* zircon-type O4SiZr, N–N complex (N_O–N_O), charge +1, spin 1/2, about C1 symmetry, nucleus: O with 1 Si at 1.62 Å and 2 Zr at 2.09 to 2.42 Å, 2.64 Å from the atom with the most spin: PBEsol on HSE06 geometries (remark: a lower, rearranged state exists) isotropic ¹⁷O hyperfine coupling a -0.01 MHz, axial ¹⁷O hyperfine coupling b (A∥ = a + 2b) -5.92 MHz, quadrupole coupling eQVzz/h of ¹⁷O -2.78 MHz, net spin on the atom (in its Voronoi cell) 0.037 electrons
* gaseous AsClBr2, name: dibromochloroarsine: G0W0@ωB97X-D3(BJ)//ωB97X-D3(BJ) (remark: not checked against measurements) binding energy of occupied level 10 (counted from the highest, with levels of like energy grouped) 24.7 eV, binding energy of occupied level 11 (counted from the highest, with levels of like energy grouped) 26.3 eV
* RhF6 on Zn-precovered Rh(111) (15.9 Zn/nm²), A = 1.01 nm²: optB88-vdW//rev-vdW-DF2 (remark: the same calculation in rev-vdW-DF2 missed its lab check on clean surfaces; it may split as it lands) adsorption energy (negative if bound) -5.51 eV
* amorphous ZrO2 on an amorphous Al2O3 substrate, Zr atom (bonded to 6 O at 2.04 to 2.35 Å; 2.3 Å from the defect's centre; 4.2 Å into the amorphous ZrO2 from the interface) at an O vacancy (charge 0; 5.6 Å into the amorphous ZrO2 from the interface) in a stack: HSE06 ΔSCF (remark: atoms' shifts narrowly missed their lab check; one small model of the interface) core-level Zr 3d binding-energy shift (relative to the same atom without the defect) -1.73 eV
* TiN (space group Fm-3m), Cd on Ti's site, rich limits set by the pure elements or spontaneous vacancies, ignoring other compounds: RPBE on r2SCAN geometries (remark: not checked against measurements) solution energy (Ti-rich, Cd from bulk Cd) 4.99 eV, solution energy (N-rich, Cd from bulk Cd) 3.22 eV
* wurtzite AlN (space group P63mc, No. 186), Hf–Sc complex (Hf_Al–Sc_Al), charge 0, spin 1/2, about C1 symmetry, nucleus: Sc with 4 N at 2.05 to 2.11 Å, part of the defect and with the most spin: DD-PBE0 on HSE06 geometries net spin on the atom (in its Voronoi cell) 0.306 electrons
* Ru(0001)-(1×1)-H with H in all fcc hollows, Ta atom (in C16H40N4Ta, which has no bond to the surface; bonded to 4 N) of reacted Ta(NtBu)(NEt2)3 (turned into C16H40N4Ta (with H from the slab, with no bond to the surface)), adsorption density 0.63 nm⁻²: PBEsol ΔSCF on r2SCAN+rVV10 geometries (remark: not checked against measurements; other products may be lower; a charge-transfer final state, so the main line may lie higher; less sure for a transition metal in a compound) core-level Ta 4f7/2 binding-energy shift (relative to Ta bonded to 4 N in gaseous Ta(NtBu)(NEt2)3, after adding the adsorbate-free surface's work function) 1.06 eV
* Co(CH2CHCH2)(CO)3* → Co(CH2CHCH2)(CO)2* + CO* on Co/Si-terminated CoSi2(110): harmonic transition-state theory on r2SCAN+rVV10//rev-vdW-DF2 (remark: the same calculation in rev-vdW-DF2 missed its lab check on barriers; an adsorbed state has a lower form, perhaps behind a barrier; DFT didn't follow the whole path) log10 of the forward rate constant in s⁻¹ (200 °C) 10.6, log10 of the forward rate constant in s⁻¹ (300 °C) 10.8, log10 of the forward rate constant in s⁻¹ (400 °C) 10.9
* 4H-CSi, Cl dopant on a C site, 4H polytype, charge +3, C3v symmetry, atom: the defect's Cl, with 4 Si as neighbours: PBEsol at r2SCAN's lattice single-atom (Einstein) wavenumber (stiffest axis, with all other atoms held) 289 cm-1
* InGaZnO4, recoiling O atom, layered, Ga/Zn-ordered structure, axes b < a < c, bonded to 2 Ga and 2 Zn, 182-atom cell at 0 K, kicked about 3° off the line of one of its bonds, towards that neighbour, 3° from pointing at a bonded neighbour, 82° from the c axis, on a line that passes 0.1 Å from the Ga atom 1.9 Å ahead, one trajectory after a recoil of 35.7 eV: r2SCAN meta-GGA (remark: not checked against measurements; may be off, as a trajectory didn't conserve energy well) potential energy over the perfect crystal's (at the trajectory's highest frame) 29.51 eV
* B-O bond-breaking reaction of water with the borosilicate glass model B(OH)2-OSi(OH)3 in aqueous solution, associative mechanism in pure water, 2 extra explicit H2O, alternative to the lowest-energy path found: ωB97M-V/SMD//B3LYP-D4 (remark: this method missed its lab check) Gibbs energy barrier at 25 °C (largest rise from the reactants or any minimum reached first) 74.0 kJ/mol
* polar orthorhombic (Pca21) HfO2 with Y on 12.5% of the cation sites and compensating vacancies on 3.12% of the O sites, clamped to the polar phase's (001) plane at 0% biaxial strain, in its own lowest orientation, one quasi-random Hf28Y4O62 cell: r2SCAN+rVV10 (remark: not checked against measurements) energy relative to the polar Pca21 film 0.0 meV per formula unit